| Formula | Symmetry | Theory | Result |
|---|---|---|---|
| monoclinic PtP2 | C2/c | SevenNet-l3i5 (machine-learned potential) | frequency of the lowest Γ-point optical mode (negative values denote imaginary frequencies) 83.60 cm⁻¹ |
| Y3C2Br | P-3m1 | PET-OMat-S (machine-learned potential) | volume 19.8 Å^3/atom |